DFT results

Task: estimate the MACE-MPA-0 (machine-learned potential) result for a (110)-oriented Cu4 Mn1 Pd4 surface (space group #139) (11.1 Å film).
Answer: surface energy per unit area 1.38 J/m²

Q: What does DFT-PBEsol give for Zr5Ni2Pt (space group P-4m2)?
A: The formation enthalpy is -0.34 eV/atom.